Calculated properties

Compound; Symmetry; Method; Electron-phonon coupling λ
Cu2Ba2Se; R-3m, no. 166; linear response in PBEsol; 0.29
Bi2Ag2BaLi2; R-3m, no. 166; linear response in PBEsol; 0.20
Tc2ReTi; Fm-3m, no. 225; linear response in PBEsol; 0.84
AlB2-type ZrB2; P6/mmm; linear response in PBEsol; 0.11